First-principles data

Formula  Space group  System  Functional  Remark  Result
CsCl-type NiAl  -  -  optB86b-vdW  -  density of states within about 0.4 eV of the Fermi energy 0.420 states/eV per atom
Ca2PtAuN  #123  -  HSE03  -  density of states within about 0.4 eV of the Fermi energy 0.390 states/eV per atom
K2Mo3As3  #187  vanadium on the Mo site (site 2 of 2), substitution level 1/12  r2SCAN+SOC  -  density of states within about 0.4 eV of the Fermi energy 0.461 states/eV per atom
ZrW6B7  #15  far configuration  DFT-HSE06  -  density of states within about 0.4 eV of the Fermi energy 0.297 states/eV per atom
Pa3As4  I-43d  Bi substituting for As, 1 in 16  DFT-HSE06  -  density of states within about 0.4 eV of the Fermi energy 1.008 states/eV per atom
Zr5Te4  #87  Ca(Zr) (12-fold site), substitution level 1/15  HSE03  -  density of states within about 0.4 eV of the Fermi energy 0.592 states/eV per atom
Y2MnIr4Si3  #115  Zr(Y), substitution level 1/8  DFT-PBEsol  not the ground state  density of states within about 0.4 eV of the Fermi energy 0.593 states/eV per atom; degree of spin polarisation around EF -7.24 %; net spin magnetisation per cell 5.809 Bohr magnetons; largest on-site spin moment 1.708 Bohr magnetons
La4Ge3  I-43d  neutral H interstitial, 28-atom cell  DFT-HSE06  doubtful  density of states within about 0.4 eV of the Fermi energy 0.365 states/eV per atom
Ti6Ir7Al16  #225  neutral Vac(Ir) (site 2 of 2), 29 atoms/cell  DFT-HSE06  -  density of states within about 0.4 eV of the Fermi energy 0.331 states/eV per atom
Mo3CAs  Cmcm  -  r2SCAN+D3(BJ)-ATM  -  density of states within about 0.4 eV of the Fermi energy 0.692 states/eV per atom
Ti3Pt  #223  Co(Pt), substitution level 1/8  DFT-HSE06  -  density of states within about 0.4 eV of the Fermi energy 0.886 states/eV per atom
Na2LaRuO6  #139  -  DFT-PBEsol  -  density of states within about 0.4 eV of the Fermi energy 0.431 states/eV per atom
Sc6Ir5Pt  #65  neutral Vac(Ir) (site 2 of 3), 36 atoms/cell  BEEF-vdW  doubtful  density of states within about 0.4 eV of the Fermi energy 0.431 states/eV per atom
MnFe9CoPt  P4mm  Al substituting for Fe (site 2 of 6), 1 in 18  r2SCAN+rVV10  -  density of states within about 0.4 eV of the Fermi energy 0.563 states/eV per atom; degree of spin polarisation around EF -46.38 %; largest on-site spin moment 3.368 Bohr magnetons
PtPd3P  #12  -  DFT-r2SCAN  -  density of states within about 0.4 eV of the Fermi energy 0.439 states/eV per atom
Sn3Ge3Si  #1  neutral Ge(Sn) (site 1 of 6), 42 atoms/cell  DFT-HSE06  doubtful  density of states within about 0.4 eV of the Fermi energy 0.050 states/eV per atom